First-principles data

a-InGaZnO (In:Ga:Zn = 2:3:1), O vacancy (charge +1; the missing O was bonded to 1 In and 2 Ga; nearest metals Ga at 1.8 Å, Ga at 2.0 Å, In at 2.3 Å, Ga at 3.4 Å and Zn at 3.6 Å) by r2SCAN (remark: not checked against measurements; a learned potential made the glass; this form is never the stable one in HSE06) -> standard deviation of the full EPR spectrum due to In, Ga and H hyperfine splittings 79.3 mT, overall ESR hyperfine broadening from In, Ga and H nuclei (standard deviation σ, single dominant nucleus excluded) 19.1 mT, spin participation number divided by the number of atoms in the cell (N ≈ 170) 0.041
melt-quenched amorphous InGaZnO₄ (quench rate 3 K/ps), O vacancy holding one H (charge 0; as H on metal; the missing O was bonded to 3 In; nearest metals In at 2.1 Å, In at 2.1 Å, In at 2.2 Å, Zn at 2.9 Å and Ga at 3.5 Å) by r2SCAN (remark: not checked against measurements; a learned potential made the glass; it may ionize in a larger cell; this form is never the stable one in HSE06) -> standard deviation of the full EPR spectrum due to In, Ga and H hyperfine splittings 159.9 mT, overall ESR hyperfine broadening from In, Ga and H nuclei (standard deviation σ, single dominant nucleus excluded) 108.5 mT, spin participation number divided by the number of atoms in the cell (N ≈ 170) 0.092
a-InGaZnO (In:Ga:Zn = 1:4:1), O vacancy (charge +1; the missing O was bonded to 3 Ga and 1 Zn; nearest metals Ga at 1.7 Å, Ga at 2.0 Å, Ga at 2.4 Å, Zn at 2.6 Å and Ga at 3.6 Å) by r2SCAN (remark: not checked against measurements; a learned potential made the glass; this form is never the stable one in HSE06) -> standard deviation of the full EPR spectrum due to In, Ga and H hyperfine splittings 74.7 mT, overall ESR hyperfine broadening from In, Ga and H nuclei (standard deviation σ, single dominant nucleus excluded) 23.9 mT, spin participation number divided by the number of atoms in the cell (N ≈ 170) 0.040
a-In-Zn-O (cation ratio In:Zn = 1:3), interstitial H (charge 0; as H on metal; nearest metals Zn at 1.7 Å, Zn at 2.1 Å, Zn at 2.5 Å, Zn at 2.8 Å and Zn at 3.1 Å) by LAK on r²SCAN geometries (remark: not checked against measurements; a learned potential made the glass; the structure isn't a minimum in HSE06; this form is never the stable one in HSE06) -> standard deviation of the full EPR spectrum due to In, Ga and H hyperfine splittings 14.1 mT, overall ESR hyperfine broadening from In, Ga and H nuclei (standard deviation σ, single dominant nucleus excluded) 3.5 mT, spin participation number divided by the number of atoms in the cell (N ≈ 150) 0.057